{"formula": "LiAgFeTe2", "sg": "C2/m", "xc": "GGA-PBEsol", "remark": "not the ground state", "shortest distance from Li to its first shell of neighbours [Å]": 2.683, "longest distance from Li to its first shell of neighbours [Å]": 2.683}
{"formula": "Li6SbBi", "sg": "R-3m", "case": "under biaxial strain of +1% in the (0001) plane, other dimensions fixed", "xc": "r²SCAN", "remark": "doubtful", "shortest distance from Li to its first shell of neighbours [Å]": 2.835, "longest distance from Li to its first shell of neighbours [Å]": 2.895}
{"formula": "LiAgGeS3", "sg": "P21", "xc": "GGA-PBE", "shortest distance from Li to its first shell of neighbours [Å]": 2.417, "longest distance from Li to its first shell of neighbours [Å]": 2.531}